First-principles data

Crystal & Symmetry & Case & Theory & Result \\
\hline
B2 titanium aluminide & - & on the lattice of TiMo & PBEsol & electronic DOS in a window of about ±0.2 eV centered on the Fermi energy 1.115 states/eV per atom; Fermi velocity averaged over the Fermi surface 2.782 10⁵ m/s; c$_{11}$ 97.96 GPa; c$_{12}$ 149.6 GPa; c$_{44}$ 82.74 GPa; orientationally averaged unscreened plasma frequency 4.389 eV \\
intermetallic Pt$_2$Al$_3$ & P-3m1, trigonal & at 5 GPa & LDA & electronic DOS in a window of about ±0.2 eV centered on the Fermi energy 0.173 states/eV per atom \\